Computed values

Calculations on rhombohedral GaInO3(0001) surface [R-3, No. 148] (t_film = 19.1 Å) with GGA-PBEsol yield an electron affinity (EA) of 4.75 eV.
Calculations on the (11-20) surface of PbSnSeTe [R3m] (8.8 Å film) with SCAN yield an electron affinity (EA) of 3.81 eV.
Calculations on cubic MgCaGe(110) surface [F-43m, No. 216] (t_film = 4.8 Å) with HSE06@PBE yield an electron affinity (EA) of 2.52 eV.
With PBE+D3, we obtain for hexagonal NaGeN(11-20) surface [P63mc, No. 186] (t_film = 4.7 Å) an electron affinity (EA) of 1.84 eV.
With r2SCAN meta-GGA, we obtain for trigonal Sn3SeTe2(11-20) surface [P-3m1, No. 164] (t_film = 8.9 Å) an electron affinity (EA) of 3.93 eV.
Calculations on rhombohedral ordered Cd0.5Zn0.5Se0.5Te0.5(11-20) surface [R3m, No. 160] (t_film = 4.3 Å) with GGA-PBE yield an electron affinity (EA) of 3.41 eV.
Calculations on diaspore-type ScHO2(010) surface (t_film = 6.5 Å) with GGA-PBE yield an electron affinity (EA) of 2.00 eV.
Calculations on c-BP(110) surface (t_film = 16.0 Å) with HSE06 hybrid DFT yield an electron affinity (EA) of 4.78 eV.